First-principles data

Bi5Sb3S12 (Pm, monoclinic) | PBE0@PBE | theoretical smallest direct gap: 2.626 eV